When FeAl3Si2 (Pbcn) is calculated with GGA-PBEsol, the calculated energy band gap is 0.0 eV.

When La3Ga3Al2SnO14 (P321) is calculated with HSE06, the calculated energy band gap is 5.5 eV.

When Ti6Sn2As (P-62m) is calculated with r²SCAN, the calculated energy band gap is 0.0 eV.

We ran r²SCAN on Tb2Pd3Al9 (Cmcm) (remark: 4f levels left out) and found that its calculated energy band gap is 0.0 eV.

When PbGeS2 (Pmc21) is calculated with HSE06, the calculated energy band gap is 1.6 eV.

We ran r²SCAN on RuRh4 (R-3m) and found that its calculated energy band gap is 0.0 eV.

When NiTiTeO6 (P42nm) is calculated with HSE06, the calculated energy band gap is 3.8 eV.

When Y6MgFe2 (Immm) is calculated with r²SCAN, the calculated energy band gap is 0.0 eV.

We ran r2SCAN+rVV10 on Na6O(SO4)2 (Fm-3m) and found that its calculated energy band gap is 3.6 eV.

When Li6Ag2Sn (P-3m1) is calculated with r2SCAN+rVV10, the calculated energy band gap is 0.0 eV.

When Si2Se (Cmcm) is calculated with HSE06, the calculated energy band gap is 0.6 eV.

When orthorhombic Bi2SiO5 (Cmc2_1) is calculated with G0W0 with spin-orbit coupling, the calculated energy band gap is 4.2 eV.

When CuGePS (Pca2_1) is calculated with HSE06, the calculated energy band gap is 1.3 eV.

We ran HSE06 on CuCdF4 (I4/mcm) and found that its calculated energy band gap is 5.2 eV.

When Ga7AlAs8 (F-43m) (start: r²SCAN) is calculated with GW (G0W0 from r2SCAN), the calculated energy band gap is 1.6 eV.

We ran HSE06 on CaYIO6 (P-31c) and found that its calculated energy band gap is 4.8 eV.